Simulation summary

HSE06 predicts that Sb on the Hf site in ordered Hf0.5Zr0.5O2 (P-1) (an ordered alloy) has a distance from the Sb atom to its nearest neighbour, O (charge +1) of 1.95 Å, a displacement of the Sb atom from the lattice site (charge +1) of 0.18 Å, a distance from the Sb atom to its nearest neighbour, O (charge -1) of 2.02 Å and a displacement of the Sb atom from the lattice site (charge -1) of 0.18 Å.
DD-RSH-CAM predicts that Sb on Si's site in HfSiO4 (I41/amd) (remark: this charge state isn't settled) has a distance from the Sb atom to its nearest neighbour, O (charge +1) of 1.81 Å, a displacement of the Sb atom from the lattice site (charge +1) of 0.00 Å, a distance from the Sb atom to its nearest neighbour, O (charge 0) of 1.89 Å, a displacement of the Sb atom from the lattice site (charge 0) of 0.33 Å, a distance from the Sb atom to its nearest neighbour, O (charge -1) of 1.95 Å and a displacement of the Sb atom from the lattice site (charge -1) of 0.49 Å.
HSE06 predicts that Sb on the W site in WO3 (P21/c) (remark: this charge state isn't settled) has a distance from the Sb atom to its nearest neighbour, O (charge +3) of 1.86 Å, a displacement of the Sb atom from the lattice site (charge +3) of 0.52 Å, a distance from the Sb atom to its nearest neighbour, O (charge -1) of 1.90 Å, a displacement of the Sb atom from the lattice site (charge -1) of 0.10 Å, a distance from the Sb atom to its nearest neighbour, O (charge -2) of 1.89 Å and a displacement of the Sb atom from the lattice site (charge -2) of 0.12 Å.